Within r2SCAN+rVV10, an unsupported (011) nanosheet comprising 8 cationic layers of orthorhombic Pca21-HfO2 (P ∥ c, 3 H2O(ads) per face and 1 H⁺ transferred (+ face → − face) per 37 Å² cell) (remark: not checked against measurements) is found to have a projection of the mid-slab polar displacement onto its bulk direction, normalized by the bulk magnitude of 105 %, a magnitude of the in-plane cation off-centering relative to the anions at the slab center of 0.205 Å and a mid-slab polar offset of cations from anions in the direction of the positive surface of 0.223 Å. a free-standing (011) film of 8 cation layers cut from polar orthorhombic (Pca21) ZrO2 (polar axis c, with 2 H2O taken up on each face and 1 × (H⁺ taken off on the positive face and H⁺ added on the negative face) per 38 Å² cell) was studied in r2SCAN+rVV10 (remark: not checked against measurements), where its projection of the mid-slab polar displacement onto its bulk direction, normalized by the bulk magnitude equals 105 %, its magnitude of the in-plane cation off-centering relative to the anions at the slab center equals 0.207 Å and its mid-slab polar offset of cations from anions in the direction of the positive surface equals 0.223 Å. a free-standing (001) film of 6 cation layers cut from polar orthorhombic (Pca21) Hf0.5Zr0.5O2 (polar axis c, Hf and Zr in alternate planes, with 2 H2O taken up on each face and 1 × (H⁺ taken off on the positive face and H⁺ added on the negative face) per 26 Å² cell) was studied in r2SCAN+rVV10 (remark: not checked against measurements), where its projection of the mid-slab polar displacement onto its bulk direction, normalized by the bulk magnitude equals 107 %, its magnitude of the in-plane cation off-centering relative to the anions at the slab center equals 0.005 Å and its mid-slab polar offset of cations from anions in the direction of the positive surface equals 0.311 Å.